- MgVI4 (R-3m), +3.6% uniaxial strain along [11-20]: r2SCAN+D3(BJ) (remark: without LO-TO splitting) highest phonon wavenumber at q = 0 (without LO–TO splitting) 277 cm⁻¹
- SrAg₂Se₂ (P3̄m1): HSE06 hybrid DFT (remark: without LO-TO splitting) highest phonon wavenumber at q = 0 (without LO–TO splitting) 160 cm⁻¹